Simulation summary

Calculations on a (100)-oriented CaPtAl surface (space group P4/nmm, No. 129) (6.3-Å-thick slab) with MS0 (remark: doubtful) yield a density of states within about 0.2 eV of the Fermi level of 0.430 states/eV per atom.